Simulation summary

1. O-site N dopant in amorphous InGaZnO (In/Ga/Zn = 2/2/1), at an O site originally bonded to Ga at 1.84 Å, Zn at 2.02 Å, In at 2.09 Å: HSE06 hybrid DFT (remark: a learned potential made the glass; not checked against measurements, and a related check on crystals missed; a single hole may be bound too weakly; one site in one model) effective U parameter (correlation energy) 0.59 eV
2. Hf [P63/mmc], I1 stacking fault on (0001), under 3% tensile strain along the plane's normal, counting the work against that constant stress: PBEsol on r2SCAN geometries (remark: not checked against measurements) fault energy per unit area 164 mJ/m²
3. dissociative (e,2e) reaction of gas-phase AlCl yielding Al⁺ and atomic Cl: PBE0-D3(BJ)//ωB97X-D3(BJ) (remark: not checked against measurements) thermodynamic threshold (T = 0 K) 11.19 eV
4. low quartz (O2Si), F–Al defect pair (F_O–Al_Si), charge -1, spin 1/2, about C1 symmetry, nucleus: F with 1 Al at 1.76 Å, part of the defect, 2.08 Å from the atom with the most spin: r2SCAN on HSE06 geometries (remark: this charge is never the stable one; in a test radical the isotropic part was over 25% off the all-electron value) Fermi contact hyperfine constant for ¹⁹F 998 MHz, ¹⁹F dipolar hyperfine coupling T (A∥ = A_iso + 2T) 215 MHz
5. elementary step CCHCHCO* + * → CCHCHC* + O* on Rh(211): r2SCAN+rVV10//rev-vdW-DF2 (remark: the same calculation in rev-vdW-DF2 missed its lab check; the slab's lower magnetic state isn't used) forward activation barrier from the adsorbed reactant 0.93 eV
6. ZnInGaO4 [R3m], Er on In's site: r2SCAN meta-GGA (remark: this charge state isn't settled) d_min(Er–O), q = +1 2.23 angstrom, distance of the Er atom from the lattice site, charge +1 0.20 angstrom
7. WZ Al0.75Sc0.25N(0001) between (0001)-oriented cobalt plates with no voltage across them, 8 cation planes thick, ordered alloy with zigzag chains of the rarer cation, hcp Co strained to fit the film, abrupt single-domain model, planes counted from the interface that the polarization points away from: r2SCAN+rVV10 (remark: not checked against measurements; an electrode reconstructed) out-of-plane polar shift between the cation and anion sublattices at cation layer 7 0.56 angstrom, out-of-plane polar shift between the cation and anion sublattices at cation layer 8 0.60 angstrom
8. elementary step CH2CHCHC* + * → CHCHCHC* + H* on W(110): harmonic transition-state theory on rev-vdW-DF2 (remark: this method missed its lab check on barriers) log₁₀ of the forward rate constant kf (s⁻¹) at 200 °C 11.6, log₁₀ of the forward rate constant kf (s⁻¹) at 300 °C 11.9, log₁₀ of the forward rate constant kf (s⁻¹) at 400 °C 12.1, log10 kb (s⁻¹ per site, unit coverages) at 300 °C 3.9
9. 4H-CSi [P63mc], Si-site Cd, on the hexagonal site of Si, net spin 1 μB at charge -1 and 0 μB at charge -2: r2SCAN meta-GGA (remark: such barriers missed their lab check, and real ones can be far lower) Eb,n (classical, CC diagram, q = -1 before capture) 1.04 eV, Marcus barrier for electron capture in charge state -1 1.49 eV, ΔEb for h⁺ capture (Marcus), initial charge state -2 0.82 eV
10. the reaction Ti(N(CH3)2)2(NH3)Cl2* → Ti(N(CH3)2)2(HCl)(NH2)Cl* on N/Ti-terminated TiN(100): rev-vdW-DF2 (remark: this method puts whole depositions too far uphill) ΔE of reaction with adsorbates at infinite separation 1.43 eV
11. fluorosilicate glass (SiOF) with 7% F (modelled as Si36F8O68), reaction Si-F + H2O → Si-OH + HF of one molecule with one Si-F bond, at one 1.59 Å bond picked for a low transition state, with the attacked Si bonded to 1 F and 3 O, and the leaving F to 1 Si, at the transition state: r2SCAN+rVV10 (remark: the glass is a bond-switching model) net atomic charge on the attacked Si (Bader) 3.26 e, net Bader charge on the departing F -0.82 e, QTAIM charge of the molecule's O atom -1.46 e, Bader charge of the transferred hydrogen 0.70 e
12. Bi adatom on suspended single-layer 1H-MoS2 with a single Re_Mo substitution, where it lands: r2SCAN+rVV10 (remark: this method missed its lab check) out-of-plane distance from the centre plane of the sheet 4.48 angstrom